{"formula": "orthorhombic CdGa2S4", "sg": "Ama2", "xc": "r²SCAN+D3(BJ)", "remark": "doubtful: it includes the strain energy of another functional's geometry", "formation energy [eV per atom]": -0.85}
{"formula": "ZrTiSi2", "sg": "Pmn21", "xc": "PW91", "remark": "doubtful: it includes the strain energy of another functional's geometry", "formation energy [eV per atom]": -0.81}
{"formula": "hexagonal GeMn3", "sg": "P63/mmc", "xc": "SevenNet-l3i5 (machine-learned potential)", "formation energy [eV per atom]": -0.10}
{"formula": "monoclinic GaO3Sc", "sg": "C2/m", "xc": "GGA-PBE", "remark": "doubtful: it includes the strain energy of another functional's geometry", "formation energy [eV per atom]": -2.64}